Calculated properties

Within r2SCAN, Sb substituting for Si at the Σ3 (112)[1-10] symmetric tilt boundary in fluorite CoSi2 (one Si atom replaced by solute per 1.04 nm² of GB, 1.2 Å from the boundary plane) (remark: not checked against measurements) is found to have a solute segregation energy, referenced to a substitutional site in bulk CoSi2 (negative values favour segregation) of -0.02 eV.